Calculated properties

Crystal, Space group, System, Functional, Result
HfCrIr6, No. 123, -, r2SCAN, formation energy from the elements -0.53 eV atom⁻¹
Cu4MgSn, No. 12, lattice fixed to that of Cu4ZnSn, r2SCAN, average nearest-neighbor distance ⟨dNN⟩ 2.558 Å; average distance from the Mg site to its 12 nearest neighbors 2.687 Å